Y2BC3 (Imm2) by PBEsol (remark: doubtful: the cell and its end members may not have kept one structure) => energy of mixing from YB2 and YC2 in the P6/mmm structure 186.9 meV/atom
YBC (P-6m2) by HSE06 (remark: doubtful: the cell and its end members may not have kept one structure) => energy of mixing from YB2 and YC2 in the P6/mmm structure -109.8 meV/atom